Calculated properties

| formula | symmetry | system | functional | computed band gap [eV] |
|---|---|---|---|---|
| ordered Cs0.5Rb0.5SnBr3 | R32, No. 155 | - | r²SCAN | 1.02 |
| Bi2STeCl2 | P3m1, No. 156 | uniaxial strain ∥ [0001]: +2%, transverse dimensions constant | r²SCAN+D3(BJ) | 1.28 |
| ordered LaIn0.5Al0.5 | P4/mmm, No. 123 | - | HSE06 | 0.00 |
| K2LiIrCl6 | I4/m, No. 87 | in the Rb2LiIrCl6 lattice | HSE12s | 3.46 |